the dissociation of adsorbed HCOOH into adsorbed COOH and H on PF3-precovered Rh(111) (3.0 PF3 per nm²) (slab cell with a surface area of 1.01 nm²) was studied in harmonic transition-state theory on optB88-vdW//rev-vdW-DF2 (remark: the same calculation in rev-vdW-DF2 missed its lab check on clean surfaces' barriers), where its log10 k_fwd (s⁻¹) at 200 °C equals 8.1, its log10 k_fwd (s⁻¹) at 300 °C equals 8.9, its log10 k_fwd (s⁻¹) at 400 °C equals 9.4 and its base-10 logarithm of the per-site reverse rate constant in s⁻¹ at 300 °C and unit coverages equals 4.3.
the aqueous conversion of [Cr(NO3)(OH)(H2O)4]⁺ (octahedral, quartet, ligand bound by 1 O) to [Cr(NO3)(OH)(H2O)3]⁺ (octahedral, quartet, ligand bound by 2 O) (balanced by liquid water; ligand, in any protonation state: nitrate) was studied in PBE0-D3(BJ)/SMD//B3LYP-D4 with no outer waters (remark: not checked against measurements; a structure keeps a stray imaginary mode), where its standard-state Gibbs free energy change (25 °C) equals 13.8 kJ mol⁻¹.
Within DLPNO-CCSD(T)/CBS//B3LYP-D4 plus ωB97M-V/SMD solvation, the aqueous cleavage of the Si-Si bond of SiH2(NH2)-SiH3 (a cluster model of silicon-rich nitride) by water (3 additional explicit water molecules, pure water, associative pathway, not the lowest one found) (remark: this method missed its lab check) is found to have a Gibbs energy of activation at 25 °C taken as the largest increase from the reactants or any preceding minimum of 84.5 kJ mol⁻¹.
gaseous NBr3 (name: nitrogen tribromide) was studied in binary-encounter-Bethe (BEB) theory on G0W0 levels//ωB97X-D3(BJ) (remark: not checked against measurements), where its electron-impact ionisation rate coefficient for Maxwellian electrons at kT = 2 eV equals 4.6e-16 m³/s, its electron-impact ionisation rate coefficient for Maxwellian electrons at kT = 3 eV equals 3.8e-15 m³/s, its electron-impact ionisation rate coefficient for Maxwellian electrons at kT = 5 eV equals 2.4e-14 m³/s and its electron-impact ionisation rate coefficient for Maxwellian electrons at kT = 10 eV equals 1.1e-13 m³/s.
An In atom (bonded to 6 O; 3.81 Å from the defect) at an O vacancy (charge 0; the missing O was bonded to 2 In and 1 Ga; nearest metals Ga at 1.6 Å, In at 1.9 Å, In at 2.6 Å, Ga at 3.1 Å and In at 3.6 Å) in amorphous In-Ga oxide (In:Ga = 2:1) was studied in HSE06 on r2SCAN geometries (remark: such values missed their lab check, which had only other elements; a learned potential made the glass; the sign means little, as η is near 1), where its ¹¹⁵In quadrupolar coupling constant C_Q equals 255 MHz.
Au substituting for Ag at the (111) coherent twin boundary in elemental silver [Fm-3m, cubic] was studied in r2SCAN (VASP), where its ΔV_rel at a site remote from the fault plane equals -5.0 Å3.
V on Ta's site in amorphous Ta40W35Si25 (mean over sites) was studied in RPBE on r2SCAN geometries (remark: not checked against measurements; a learned potential made the glass; only 2 sites gave a value; sites were chosen for an easy hop of the host's atom), where its dopant–vacancy pair binding energy, adjacent Ta vacancy, positive if attractive equals -0.19 eV, its E_m (hop into adjacent Ta vacancy) equals 0.73 eV and its ΔE_a vs Ta self-diffusion, vacancy hop (barrier difference − binding) equals 0.09 eV.
Within binary-encounter-Bethe (BEB) theory on G0W0 levels//ωB97X-D3(BJ), gaseous GaMe(NMe2) (name: (dimethylamido)(methyl)gallium) (remark: not checked against measurements) is found to have a total electron impact ionisation cross-section at 8 eV of 0.0792 Å², a total electron impact ionisation cross-section at 10 eV of 0.670 Å², a total electron impact ionisation cross-section at 12 eV of 1.40 Å², a total electron impact ionisation cross-section at 15 eV of 2.90 Å², a total electron impact ionisation cross-section at 20 eV of 6.32 Å² and a total electron impact ionisation cross-section at 30 eV of 11.0 Å².
a bilayer of GaSe-type In2SSe (S-In-In-Se from the bottom) in AbbA BaaB stacking (atomic planes listed from the bottom, A/B/C for anions and a/b/c for cations) was studied in DFT (LDA) (remark: not checked against measurements), where its perpendicular distance between facing atomic planes of neighbouring layers equals 2.906 Å, its potential step ΔV (upper minus lower vacuum) equals 328.2 mV, its rigid-layer shear mode frequency equals 13.5 cm⁻¹ and its LB mode frequency (rigid-layer approximation) equals 27.1 cm⁻¹.
An ordered alloy formed by replacing 1 out of every 8 Ge atoms with Sn in germanium [Fd-3m, cubic] (neutral Ge7Sn supercell, space group P-43m, (111)[11-2] shear, all other stress components relaxed) was studied in DFT-r2SCAN, where its energy increase ΔE relative to the unsheared crystal at 1.4% shear strain equals 0.6 meV/atom, its energy increase ΔE relative to the unsheared crystal at 3.5% shear strain equals 3.7 meV/atom, its energy increase ΔE relative to the unsheared crystal at 7% shear strain equals 14.1 meV/atom, its energy increase ΔE relative to the unsheared crystal at 10.5% shear strain equals 30.3 meV/atom, its energy increase ΔE relative to the unsheared crystal at 14% shear strain equals 51.2 meV/atom and its energy increase ΔE relative to the unsheared crystal at 17.5% shear strain equals 75.9 meV/atom.
SiGe (F-43m) with V on 1.56% of the Ge sites (3.7×10²⁰ cm⁻³) (ordered alloy, periodic array of neutral dopants, at the undoped r2SCAN lattice) was studied in DFT-r2SCAN (remark: the same calculation in HSE06 missed its lab check), where its SOC correction to m*_opt for the undoped host with rigid bands filled to the same hole density equals 14 %.
Within r2SCAN+rVV10, HfO2 in the antipolar Pbca structure, dual-substituted on the cation sublattice with 6.25% La and 6.25% Ta (on a (001) polar-phase template at 0% epitaxial strain, in its own energetically favored orientation, one Hf28La2Ta2O64 quasirandom configuration) (remark: not checked against measurements) is found to have a relative energy with respect to the ferroelectric Pca2_1 film of -17.1 meV per formula unit.
Within DFT-HSE06, an N vacancy near the Si3N4/Al0.25Ga0.75N interface, polar faces of Al0.25Ga0.75N (5.0 Å into the amorphous Si3N4 from interface 1, the metal face, (0001), of Al0.25Ga0.75N against Si3N4, at a site bonded to 3 Si, Fermi level at the VBM of Al0.25Ga0.75N, against N2 molecules) (remark: one site in one model; includes a wider rearrangement of the stack; its rebonding leaves an atom further out short of a bond; not checked against measurements) is found to have a ΔH_f (q = +3) of -5.36 eV.
Sc,Mo-codoped polar orthorhombic HfO2 (Pca2₁) with 12.5% Sc and 6.25% Mo on the cation sites (0 GPa, one Hf26Sc4Mo2O64 quasirandom supercell, spatially uniform +P to −P switching, tetragonal pathway) was studied in r2SCAN+rVV10 (remark: not checked against measurements; the tetragonal structure is distorted), where its polarization switching barrier equals 53.0 meV per formula unit, its total energy change on polarization reversal with the dopant configuration frozen equals 2.2 meV per formula unit and its spontaneous polarization P_s (half the switched charge along c) equals 50.6 μC cm⁻².
Within B3LYP-D4/C-PCM, the intermediate formed during Si–O scission of Si(OH)3-OSi(OH)2F (SiO2 model cluster) by HF2⁻ in water (3 further explicit waters, etchant at 1 mol/L, associative path; at this point: adduct) is found to have an interatomic distance r(Si-O) for the bond to the departing group of 1.717 Å, a length of the new Si-F bond of 1.765 Å and a ∠(new ligand–central atom–leaving group) of 179 degrees.
An In atom (bonded to 5 O; to 6 O without the defect; 2.77 Å from the defect) at an O vacancy holding one H (charge +1; as H on metal; the missing O was bonded to 4 In; nearest metals In at 1.9 Å, In at 2.3 Å, In at 2.6 Å, In at 2.8 Å and In at 3.3 Å) in amorphous ternary oxide containing indium and gallium in a mole ratio of 3 to 1 was studied in DFT-r2SCAN (remark: such values missed their lab check, which had only other elements; a learned potential made the glass), where its ¹¹⁵In quadrupolar coupling constant C_Q equals -377 MHz and its asymmetry parameter of the nuclear quadrupole interaction equals 0.44.
A substitutional Be impurity at the Ga site complexed with a substitutional Cl impurity at the O site (BeGa–ClO) in monoclinic gallia (charge +1, spin 1/2, on the Ga site with 4 O at a mean 1.84 Å and the O site with 3 Ga at a mean 1.91 Å, about C1 symmetry, nucleus: Ga with 4 O at 1.81 to 1.89 Å, 3.16 Å from the atom with the most spin) was studied in DD-PBE0 on HSE06 geometries (remark: the isotropic part lacks core polarization), where its A_iso(⁶⁹Ga) equals -33.6 MHz and its ⁶⁹Ga anisotropic hyperfine parameter b (A∥ = a + 2b) equals 0.59 MHz.
Within HSE06 on r2SCAN geometries, an O atom (bonded to 1 Ga and 2 Zn; 3.80 Å from the defect) at an O vacancy holding two H (charge +2; as one H on metal and a hydroxyl; the missing O was bonded to 2 In and 1 Ga; nearest metals In at 2.0 Å, In at 2.1 Å, Ga at 2.8 Å, Ga at 3.0 Å and Ga at 3.4 Å) in non-crystalline In–Ga–Zn oxide with [In]:[Ga]:[Zn] = 3:2:1 (remark: such values missed their lab check; a learned potential made the glass) is found to have an electric quadrupole coupling constant C_Q of the O-17 nucleus of 5.67 MHz.
Within HISS, a substitutional Nb dopant (NbC) in diamond (carbon) (spin magnetic moments of 1 and 2 μB in charge states 0 and -1, respectively) (remark: this method missed its lab check) is found to have a (0/-) defect level above the top of the valence band of 4.13 eV and a (0/-) defect level below the bottom of the conduction band of 1.89 eV.
Within r2SCAN ΔSCF on HSE06 geometries, a Si atom (bonded to 3 O at 1.61 to 1.64 Å and 1 Si at 2.39 Å; 1.2 Å from the defect's centre; 3.3 Å into the amorphous SiO2 from the interface) at an O vacancy (charge 0; 2.7 Å into the amorphous SiO2 from the interface) in a stack of 1.5% biaxially compressed SiO2/Si(001) (remark: atoms' shifts narrowly missed their lab check; one small model of the interface; the frozen core made Si's shifts 12% too large in test molecules) is found to have a Si 2p core-level shift relative to the same atom in the defect-free structure of -0.75 eV.
The reaction 1/2 H2(g) → H(surface) on H adsorbed on clean Ru(10-10), coverage 4.4 nm⁻² (0.92 nm² slab cell) was studied in r2SCAN+rVV10 (remark: this method missed its lab check; its electronic state is in doubt; r2SCAN+rVV10's magnetism here may be an artefact), where its coverage-averaged reaction energy, 0 → this coverage equals -0.64 eV and its interval-averaged reaction energy (coverage from 2.2/nm² to the current coverage) equals -0.64 eV.
the gas-phase oxidative addition NbCp(CO)3 + H2O → NbHCp(OH)(CO)3 was studied in transition-state theory with Eckart tunneling on PW6B95-D3(BJ)//ωB97X-D3(BJ) (remark: the same calculation in ωB97M-V missed its lab check on rates; may be far slower at low pressure), where its log10 of the bimolecular rate constant in cm³/(molecule·s) at 100 °C (high-pressure limit) equals -17.7, its log10 of the bimolecular rate constant in cm³/(molecule·s) at 200 °C (high-pressure limit) equals -16.8, its log10 of the bimolecular rate constant in cm³/(molecule·s) at 300 °C (high-pressure limit) equals -16.2 and its log10 of the bimolecular rate constant in cm³/(molecule·s) at 400 °C (high-pressure limit) equals -15.7.
Within DFT-r2SCAN, a substitutional Pb impurity at the Zn site (PbZn) in wurtzite zinc(II) oxide [P63mc, hexagonal] (lowest formation energy configuration for each q) (remark: not checked against measurements) is found to have a (+/0) defect level above the top of the valence band of 0.50 eV, a dε(+1/0)/dP, referenced to the VBM of -4 meV/GPa and a rate of change with pressure of E_C − E_T for the (+1/0) level of 14 meV/GPa.
Within ωB97M-V//ωB97X-D3(BJ), HfF4 + SnCl4 → HfClF3 + SnCl3F (gas-phase ligand exchange) is found to have an Eckart tunneling correction factor for the highest transition state at 100 °C of 1, an Eckart tunneling correction factor for the highest transition state at 200 °C of 1, an Eckart tunneling correction factor for the highest transition state at 300 °C of 1 and an Eckart tunneling correction factor for the highest transition state at 400 °C of 1.